1. AlH3(N(CH3)3) adsorbed on Al-terminated Al3Ta(110) precovered with 7.2 CH3 per nm², cell cross-section 1.4 nm^2: rev-vdW-DF2 (remark: an adsorbed state may be short-lived; the layer has a lower arrangement that the search missed) Bader charge on the adsorbate (net) -0.24 e, adsorption-induced work function shift Δφ -1.11 eV, ω<sub>max</sub> of the adsorbate (harmonic) 3073 1/cm
2. one oxygen atom introduced into the amorphous Hf<sub>41</sub>Si<sub>11</sub>N<sub>48</sub> structure, avg. across cells: r²SCAN (remark: not checked against measurements; a most stable site has a host atom moved to another place, and a lower one may have been missed; a learned potential made the glass) zero-point correction to the solution energy at the most stable site (from triplet O2 gas) 0.03 eV
3. Zn in place of one Sc atom 2.6 Å below the Sc-terminated ScSi(010) surface, axes c < a < b: rev-vdW-DF2 Zn z-coordinate relative to the top atoms of the clean slab (positive towards vacuum) -2.95 Å, distance of Zn from the ideal lattice position 0.32 Å, nearest-neighbor Zn–Si distance 2.53 Å, Bader charge on Zn 0.15 e, maximal displacement magnitude among host atoms 0.10 Å
4. reaction Co(acac)3* → Co(CH3C(O)CHC(CH2)O)(acac)2* + H* on Co/Si-terminated CoSi(100) precovered with 14.1 Si per nm², 1.56 nm² cell, acac: acetylacetonate: r²SCAN+rVV10//rev-vdW-DF2 (remark: the same calculation in rev-vdW-DF2 missed its lab check on clean surfaces' barriers; the surface itself rearranges; the energy of spin polarization is rev-vdW-DF2's; the slab's lower magnetic state isn't used) reaction barrier measured from the adsorbed reactant 1.13 eV, TS energy vs. gas-phase reactant 0.27 eV, change in transition-state energy from the clean surface, with both energies relative to the gas 2.09 eV
5. α-cristobalite SiO<sub>2</sub>(101) slab with 4.9 single Si–OH groups per square nanometer of surface, reaction OH* + AcOH → OAc* + H2O (surface group's replacement), slab area 1.63 nm² per cell: r²SCAN+rVV10 (remark: not checked against measurements) energy barrier relative to the adsorbed reactants 1.19 eV, ΔE‡ relative to separated reactants 0.21 eV, reverse energy barrier from the product state before desorption 0.72 eV
6. Si(100)-(2×1), with one OH and one H on each dimer, and every OH on the same side of the row, band of the bend of SiH bonded to three Si (4 modes per cell) at the reacting site before the step O-H* + O-MoO2Cl* → (O)2MoO2* + HCl (earlier: MoO2Cl2 binds at O-H and loses Cl as HCl), 1.2 nm² cell: GGA-PBEsol (remark: not checked against measurements; another conformer than in r2SCAN+rVV10) IR band intensity per simulation cell (electric field along the surface normal) 0.4 km/mol
7. non-crystalline In–Ga–Zn oxide with [In]:[Ga]:[Zn] = 1:4:1, O atom (bonded to 1 In and 2 Ga; 3.31 Å from the defect) at an O vacancy (charge 0; the missing O was bonded to 3 Ga; nearest metals Ga at 1.4 Å, Ga at 1.7 Å, Ga at 2.4 Å, Ga at 3.5 Å and In at 3.6 Å): r²SCAN (remark: not checked against measurements; a learned potential made the glass; with the core hole its sign may differ) O 1s binding energy shift without final-state effects, relative to the O average in the defect-free film -0.16 eV, initial-state O 1s core-level shift (CLS) from the same atom's binding energy in the pristine structure 0.19 eV
8. ZrCl4 adsorbed on hydroxylated MgO(111), with 13.1 bridging OH per nm², coverage 1.09 per nm², intact: r²SCAN+rVV10 (remark: not checked against measurements) energy of adsorption, negative when adsorption is favorable -2.56 eV